First-principles data

[HISS] monoclinic hafnium oxide (P21/c), substitutional P impurity at the O site (PO), O site type: 4 × Hf at mean 2.20 Å, spin polarization 1 μB at q = +4 and 0 μB at q = +3 (remark: it has rearranged away from the named sites; one charge is never the lowest (negative U); an unsure charge correction; such values missed their lab check): emission FWHM at 0 K for electron capture in charge state +4 = 0.51 eV
[HISS] diamond cubic silicon, complex formed by the vacancy and a B substitutional (VSi–BSi), net spin moment: 1 μB for charge 0, 2 μB for charge -1 (remark: the spin is unsure; such values missed their lab check): emission FWHM at 0 K for electron capture in charge state 0 = 0.15 eV